| compound | space group | functional | μ0M [T] | spin polarization at the Fermi level [%] |
|---|---|---|---|---|
| W2Mn5AlB2 | P4/mbm | DFT (r2SCAN) | 0.75 | -7 |
| Li2UHf2Se6 | C2/m | DFT (r2SCAN) | 0.15 | 7 |